When TlYIn2I6 [R3] is calculated with r2SCAN+rVV10, the 5p-projected electron count per In site in the occupied bands is 0.9, the 5p-projected electron count per I site in the occupied bands is 5.3 and the centroid of the occupied I 5p PDOS (E_VBM = 0) is -2.04 eV. We ran HSE06 on MnIn5Br8 [R3m, rhombohedral] and found that its maximum absolute local magnetic moment on Mn (atomic-sphere integration) is 4.40 μB and its maximum absolute local magnetic moment on In (atomic-sphere integration) is 0.24 μB. We ran r²SCAN on Ni3SiB [C2/m, monoclinic] and found that its density of states at the Fermi energy is 0.28 per eV per atom. When Cu3Ga [Imm2] is calculated with r²SCAN, the Drude plasma energy ħΩ_p is 7.83 eV, the rms Fermi velocity ⟨v_F²⟩^(1/2) is 10.5 ×10⁵ m/s, the ρλ is 8.69 ×10⁻¹⁶ Ω m², the minimum plasma energy ħω_p is 7.56 eV, the maximum plasma frequency is 8.19 eV and the product of resistivity and electron mean free path along the most favourable axis is 7.73 ×10⁻¹⁶ Ω m². When Y3Co2Ni [P4/mmm, tetragonal] is calculated with r²SCAN, the ρλ along the worst axis is 18.7 ×10⁻¹⁶ Ω m² and the transport spin polarization is 56 %. When Zr8Al [I4/mmm, tetragonal] is calculated with r²SCAN, the imaginary part of the dielectric constant due to interband transitions at 0.5 eV is 122, the imaginary part of the dielectric constant due to interband transitions at 0.75 eV is 83, the imaginary part of the dielectric constant due to interband transitions at 1 eV is 57, the imaginary part of the dielectric constant due to interband transitions at 1.25 eV is 36, the imaginary part of the dielectric constant due to interband transitions at 1.5 eV is 29 and the imaginary part of the dielectric constant due to interband transitions at 2 eV is 19. When Ba8Ir2Au [C2/m] is calculated with r²SCAN, the 5p-projected electron count per Ba site in the occupied bands is 6.0, the occupied Ba 5p band center relative to the Fermi level is -14.25 eV, the 5d-projected electron count per Ir site in the occupied bands is 8.9, the occupied Ir 5d band center relative to the Fermi level is -1.81 eV, the 5d-projected electron count per Au site in the occupied bands is 9.9 and the occupied Au 5d band center relative to the Fermi level is -4.61 eV. When C4SBr4 [Pc, monoclinic] is calculated with r2SCAN+rVV10, the me* at 2° from the (100) plane normal is 0.54 m₀, the effective mass of electrons at an angle of 2° to the crystallographic c axis is 1.5 m₀ and the electron effective mass along the b axis is 6.2 m₀. We ran r2SCAN+U+rVV10 on Rb3LiCu2Br8 [C2/m, monoclinic] and found that its computed minimum direct band gap is 0.57 eV. When TiNiSn (titanium nickel stannide) [Pnma, orthorhombic] is calculated with r²SCAN, the nearest-neighbour Ni–Sn distance is 2.54 Å and the nearest-neighbour Ti–Ni distance is 2.61 Å. We ran r²SCAN on K2Be3SiAs4 [C222, orthorhombic] and found that its Pugh's ratio B/G is 1.70, its longitudinal sound velocity is 4.57 km/s, its transverse acoustic velocity is 2.62 km/s, its Debye velocity is 2.91 km/s, its T_Debye is 318 K and its κph,min is 0.73 W m-1 K-1. When Ag2GaAlSe4 [I-4] is calculated with r2SCAN+rVV10, the modulus of elasticity in shear is 15.0 GPa, the Young's modulus of elasticity is 41.6 GPa, the transverse contraction ratio is 0.38, the ρ_calc is 5.35 g cm⁻³, the bulk modulus is 59.8 GPa and the A^U is 0.60.